amorphous hydrogenated carbon (a-C:H) containing 36 at.% hydrogen (C96H54 model), one Kr atom, lowest-energy interstitial site of one cell, centre 2.65 Å from the nearest pristine host atom, shortest contact with the host Kr···H 2.71 Å, static configuration | r2SCAN+rVV10 (remark: the glass is a bond-switching model) | harmonic wavenumber of the guest with the glass held still (highest mode) 90 cm-1 | harmonic wavenumber of the guest with the glass held still (2nd highest mode) 60 cm-1 | harmonic wavenumber of the guest with the glass held still (3rd highest mode) 20 cm-1
aqueous reaction with reactants HBr and InCl2(SbH2)(H2O) and products InBrCl2(H2O) and SbH3, undissociated solutes at 1 mol L⁻¹ in pure water, no explicit solvent molecules | LC-ωPBE-D3(BJ)/SMD//B3LYP-D4 (remark: checked against only a few measurements) | Gibbs energy of reaction at 25 °C -33.9 kJ/mol
Zn in the Σ = 5 (210) symmetric tilt boundary of fcc Cu, tilt axis [001], solute in place of Cu, solute density per area 7.0 nm⁻² | PBEsol + Landauer transport (remark: the same calculation in r2SCAN missed its lab check on pure metals' clean boundaries; may not be converged) | specific resistance added to the clean boundary's -0.005 fΩ m² | specific resistance 0.134 fΩ m² | mean electron reflection probability 13.4 % | Landauer conductance per area 1.004 ×10¹⁵ S/m²
gaseous AlH(NEtMe2)⁺, doublet, cation of: (ethyldimethylamine)hydridoaluminium | ωB97X-D3(BJ) | zero-point energy 4.321 eV